First-principles data

r2SCAN run on RbFeS₂ (C2/m, no. 12), Br on the S site (2-fold site), 1/20 substitution (remark: doubtful: the cell isn't fully relaxed) finished: total spin magnetic moment of the cell = 1 μ_B, highest spin moment of any atom = 3.413 μ_B
HISS run on PrBi₂O₄I (P4/mmm, no. 123), neutral I vacancy, supercell size: 32 atoms finished: total spin magnetic moment of the cell = 8.01 μ_B, highest spin moment of any atom = 1.925 μ_B
LDA run on KCuTe (P6₃/mmc, no. 194), neutral Cu vacancy, supercell size: 24 atoms (remark: doubtful) finished: total spin magnetic moment of the cell = 0.002 μ_B, highest spin moment of any atom = 0.000 μ_B
PBEsol+SOC run on M'-type YTaO₄, Ru on the Ta site, 1/4 substitution finished: total spin magnetic moment of the cell = 2.98 μ_B, highest spin moment of any atom = 1.851 μ_B, largest absolute orbital contribution to an atom's magnetic moment = 0.046 μ_B